ordered ScTe0.25Se0.75 in Pmmm, orthorhombic by r2SCAN meta-GGA → DOS at the Fermi level 0.61 per eV per atom
Sr2Au2Sn in C2/c by r2SCAN meta-GGA → reflectivity (450 nm) 53 %, reflectivity (550 nm) 56 %, reflectivity (633 nm) 57 %, reflectivity (650 nm) 58 %
VCr2B2 in P4/mbm, tetragonal by r2SCAN meta-GGA → bare conduction-electron plasma energy Ep 4.26 eV, minimum Drude plasma frequency over polarization directions 4.13 eV, αs (opaque sample) 42 %, visible light transmittance of a 10 nm film 18 %, width of the hyperbolic frequency range 0.00 eV, mean interband ε″ (800–2500 nm) 38
MoH5C9O3F3 in P1 by HSE06 hybrid DFT → calculated band gap Eg 4.13 eV